Computed values

Within DFT-r2SCAN, Hf2TiB2 (space group Immm) is found to have a Hf 5d projected DOS at the Fermi level (states/eV per Hf atom) of 0.45, a Ti 3d projected DOS at the Fermi level (states/eV per Ti atom) of 0.57 and a B 2p projected DOS at the Fermi level (states/eV per B atom) of 0.066. InY₂B₂ (space group Cmmm, No. 65) was studied in DFT-r2SCAN, where its Y 4d projected DOS at the Fermi level (states/eV per Y atom) equals 0.82, its In 5s projected DOS at the Fermi level (states/eV per In atom) equals 0.055, its In 5p projected DOS at the Fermi level (states/eV per In atom) equals 0.29 and its B 2p projected DOS at the Fermi level (states/eV per B atom) equals 0.23.